DFT results

When surface decomposition of CH$_2$CH* to CH$_2$C* + H* on the Al termination of NiAl(100) is calculated with optB88-vdW//rev-vdW-DF2 (remark: not checked against measurements), the energy of reaction with all species adsorbed separately is 0.20 eV.
We ran optB88-vdW//rev-vdW-DF2 on the dissociation of cyclo[CH$_2$CH$_2$CH$_2$CHCHCH]* into chd* and H* on the Rh(100) surface (chd: 1,3-cyclohexadiene) (remark: not checked against measurements) and found that its energy of reaction with all species adsorbed separately is -0.31 eV.